Simulation summary

With DFT (r2SCAN), we obtain for W_Zn with added H near the a-Al$_{2}$O$_{3}$/a-InGaZn$_{4}$O$_{7}$ interface (z = 0.0 Å into amorphous Al$_{2}$O$_{3}$, with z = 0 at interface 1) (remark: one site in one model; one charge is only metastable; the glass itself may hold the carrier; the passivant doesn't stay bonded at the defect; includes a wider rearrangement of the stack; its depth differs with its charge; the same calculation in HSE06 missed its lab check) a Fermi level above the amorphous InGaZn$_{4}$O$_{7}$ VBM at which charge states +3 and +2 have equal formation energy of 1.64 eV.